| Crystal | System | Functional | Remark | Result |
|---|---|---|---|---|
| V_O–F complex near the a-HfO2/a-SiO2 interface | 0.3 Å from interface 1 on the amorphous HfO2 side | HSE06 | one site in one model; a lower structure may be missing; not checked against measurements | binding energy of F relative to interstitial F at 4.8 Å into the amorphous SiO2, positive for bound, E_F at the a-HfO2 VBM 3.50 eV |
| the gas-phase dissociation SbCl3(py) → SbCl2(py) + Cl | py: pyridine | PBE0-D3(BJ)//ωB97X-D3(BJ) | not checked against measurements | 0 K bond dissociation energy 3.45 eV |
| Ga at the (10-12)[1-210] symmetric tilt grain boundary in hcp Ru | substituting on the most compressed Ru site, one solute atom per 0.69 nm² | r2SCAN | this method missed its lab check | energy of the segregated solute minus that of the solute on a substitutional site in bulk Ru -0.64 eV |
| In-Ga-Zn oxide (amorphous, 5:1:3 metal atomic ratio) | O atom (bonded to 2 In, 1 Ga and 1 Zn at 1.97 to 2.33 Å), quenched, defect-free, sample ID 5 | HSE06 on r2SCAN geometries | such values missed their lab check; a learned potential made the glass | ¹⁷O quadrupolar coupling constant C_Q 2.40 MHz |
| amorphous ternary oxide containing indium and zinc in a mole ratio of 5 to 1 | Zn atom (bonded to 4 O; 3.84 Å from the defect) at an O vacancy (charge 0; the missing O was bonded to 3 In and 1 Zn; nearest metals In at 2.1 Å, Zn at 2.1 Å, In at 2.1 Å, In at 2.4 Å and In at 3.8 Å) | r2SCAN | not checked against measurements; a learned potential made the glass; it may ionize in a larger cell; with the core hole its sign may differ | Zn 1s binding energy shift in the initial-state approximation, relative to the Zn mean in the pristine film 0.36 eV; ΔE_B(Zn 1s, initial state) with respect to the same site in the defect-free cell 0.12 eV |
| shorted metal-ferroelectric-metal structure of Pca2_1 ZrO2(001) with W(110) as top and bottom electrodes | 8 cation planes thick, bcc W strained to fit the film, abrupt single-domain model, polarization counted from cubic fluorite, with 1/2 O added for each outermost cation at its top interface, polarized away from the top interface | LDA on r2SCAN+rVV10 geometries | not checked against measurements | through-thickness electric field in the film (positive along P, negative against it) 2.1 MV/cm |
| non-polar orthorhombic (Pbcn) HfO2 with In on 6.25% of the cation sites and compensating vacancies on 1.56% of the O sites | clamped to the polar phase's (001) plane at 0% biaxial strain, in its own lowest orientation, one quasi-random Hf30In2O63 cell | r2SCAN+rVV10 | not checked against measurements | energy relative to the polar orthorhombic Pca2_1 film 89.5 meV per formula unit |
| (2×1)-reconstructed silicon (100) surface with one bromine atom bonded to each dimer atom | one impact of a neutral 25 eV Kr atom, normal incidence, aimed 0.1 Å from the highest Si atom, on a line passing 0.77 Å from an Br 2.1 Å above the top and 0.10 Å from an Si at the top, slab at 0 K, depths below the host's highest atom, negative above it | r2SCAN molecular dynamics | one trajectory, not a mean | kinetic energy (KE) of the substrate atoms at a simulation time of 592.5 fs 5.67 eV; kinetic energy (KE) of the substrate atoms at a simulation time of 634.5 fs 3.66 eV |
| amorphous Ir65Ta35 | melt-quenched, atoms at rest | PBEsol + Kubo-Greenwood | the same calculation in r2SCAN missed its lab check on glasses; a learned potential made the glass | ρ_0 187 μΩ-cm |
| V_Al–H complex near the a-Al2O3/a-InGaZnO4 interface | 1.8 Å from interface 1 on the amorphous Al2O3 side | r2SCAN | one site in one model; the passivant doesn't stay bonded at the defect; its depth differs with its charge; not checked against measurements | binding energy of H relative to interstitial H at 5.2 Å into the amorphous Al2O3, positive for bound, E_F at the a-InGaZnO4 VBM 1.27 eV |
| H-decorated P_Si near the (001) Si–Si3N4 interface | z = 1.2 Å into Si, with z = 0 at interface 1 | r2SCAN | one site in one model; a metastable level in HSE06; the same calculation in HSE06 missed its lab check | +2/+1 trap level above the silicon valence band edge 0.15 eV |
| W(C2H4)Cl5 adsorbed on W(110) | - | r2SCAN+rVV10//rev-vdW-DF2 | the same calculation in rev-vdW-DF2 missed its lab check; some starts fell apart, so it may be short-lived | formation energy relative to W(s), CH4(g), HCl(g) and H2(g) -2.67 eV |
| orthorhombic GeSe | Si replacing Se | HSE06 | a charge may not be stable; a further charge may be stable | highest stable charge state 2 e |
| the gas-phase abstraction Cu(P(CH3)3)(acac) + O → Cu(P(CH2)(CH3)2)(acac) + OH | acac: acetylacetonate | transition-state theory with Eckart tunneling on ωB97M-V//ωB97X-D3(BJ) | not checked against measurements; in ωB97M-V at 300 °C it's limited by collisions, so only an upper bound; overstated, as the saddle lies below the reactants; the pair may be trapped as a complex | log10 of the bimolecular rate constant in cm³/(molecule·s) at 100 °C (high-pressure limit) -9.2; log10 of the bimolecular rate constant in cm³/(molecule·s) at 200 °C (high-pressure limit) -9.2; log10 of the bimolecular rate constant in cm³/(molecule·s) at 300 °C (high-pressure limit) -9.2; log10 of the bimolecular rate constant in cm³/(molecule·s) at 400 °C (high-pressure limit) -9.1 |
| the reactant complex of the gas-phase abstraction IrH(PF3)4 + Cl → Ir(PF3)4 + HCl | doublet | ωB97X-D3(BJ) | - | length of the Ir–H bond that is cleaved in the reaction 1.62 Å; Mayer bond order for the iridium–hydrogen bond that undergoes cleavage in the reaction 0.70; Cl-H bond distance (bond that forms during the reaction) 3.48 Å; Cl–H Mayer BO (bond made in the reaction) 0.00 |
| gaseous Co(EtCp)2 | name: bis(ethylcyclopentadienyl)cobalt | binary-encounter-Bethe (BEB) theory on G0W0 levels//ωB97X-D3(BJ) | not checked against measurements | Maxwellian electron-impact ionization rate coefficient at T_e = 2 eV 2.1e-15 m³/s; Maxwellian electron-impact ionization rate coefficient at T_e = 3 eV 1.2e-14 m³/s; Maxwellian electron-impact ionization rate coefficient at T_e = 5 eV 6.2e-14 m³/s; Maxwellian electron-impact ionization rate coefficient at T_e = 10 eV 2.9e-13 m³/s |
| reduced-density amorphous InGaZnO4 (ρ = 5.53 g cm⁻³) | O atom (bonded to 1 In and 3 Zn; 2.95 Å from the defect) at an O vacancy with one H 2.6 Å away (charge -1; as H on metal; the missing O was bonded to 2 In and 1 Zn; the metals nearest to the vacant site are In at 1.5 Å, In at 1.9 Å, Zn at 3.3 Å, Zn at 3.4 Å and Zn at 3.5 Å) | r2SCAN | not checked against measurements; a learned potential made the glass; the structure isn't a minimum in HSE06; metals trap two of the electrons, and in HSE06 such forms are almost never as stable as charge +1; without the cell's charged background, about 0.2 eV higher per unit of positive charge; with the core hole its sign may differ | O 1s binding energy shift in the initial-state approximation, relative to the O mean in the pristine film 0.18 eV; ΔE_B(O 1s, initial state) with respect to the same site in the defect-free cell 0.06 eV |
| reaction Hf(MeCp)(CH3)* → Hf(MeCp)* + CH3* on Hf/N-terminated HfN(100) | - | rev-vdW-DF2 | this method puts whole depositions too far uphill | reaction energy at infinite separation of the adsorbed species 0.82 eV |
| MoS2 (monolayer) | one impact of a neutral 25 eV Ne atom, normal incidence, aim line 1.44 Å off one topmost S and 1.89 Å off a second topmost S, 0 K | r2SCAN molecular dynamics | not checked against measurements; one trajectory, not a mean | number of broken bonds remaining in the slab 0.00 |
| cubic BN | Ti replacing B, charge -1, spin 1, about Td symmetry, nucleus: N with 3 B at 1.49 Å and 1 Ti at 1.89 Å, 1.89 Å from the atom with the most spin, mean of 4 alike | HSE06 | - | isotropic part of the nitrogen-14 hyperfine tensor -3.06 MHz; ¹⁴N anisotropic hyperfine constant b (A∥ = a + 2b) -0.04 MHz; ¹⁴N nuclear quadrupole coupling constant -3.41 MHz; η 0.00; spin density integrated over the atom's Voronoi cell 0.041 electrons; site-projected net spin of s character (PAW sphere) -0.002 electrons |
| formation of [B(C3H2O4)(OH)2]⁻ from aqueous [B(C3H3O4)(OH)2(H2O)] with release of H2O and H⁺ | ligand, in any protonation state: malonate | PBE0-D3(BJ)/SMD//B3LYP-D4 with 12 explicit outer waters | the same calculation in ωB97M-V/SMD missed its lab check; the method's mean absolute error on like measurements is 2.2 log units | acidity constant pK_a at 25 °C -3.7 |
| the reaction C6H6* → CHCHCHCHCHCH* on Rh(100) | - | rev-vdW-DF2 | - | stretched C–C distance of the dissociating bond in the transition state 2.13 Å; TS imaginary mode frequency with a frozen slab (absolute value) 367 1/cm; net QTAIM charge on the adsorbate in the transition state -0.35 e; ZPE correction to the forward barrier -0.09 eV |
| calcium-doped Hf0.25Zr0.75O2 in the polar Pca2_1 phase, Ca on 6.25% of cation sites with compensating V_O on 3.12% of O sites | fully relaxed, one Zr23Hf7Ca2O62 special quasirandom structure (SQS), single-domain, x_1 along the long axis and x_3 along P, with P referenced to fluorite | LDA | not checked against measurements | piezoelectric constant e33 -1.37 C/m2; piezoelectric constant e31 -0.41 C/m2; piezoelectric constant e32 -1.57 C/m2; piezoelectric constant e15 -0.04 C/m2; piezoelectric constant e24 0.69 C/m2 |
| cubic Y2O3 | Ge replacing Y adjacent to Al replacing Y, charge +1, on the Y site with 6 O at 2.28 Å and the Y site with 6 O at 2.25 to 2.33 Å, atom: O with 1 Ge at 1.78 Å and 2 Y at 2.37 to 2.38 Å, 1.8 Å from the defect | HSE06 ΔSCF on r2SCAN geometries | such values missed their lab check | binding-energy shift of the O 1s photoemission peak from its position in the defect-free material 0.85 eV |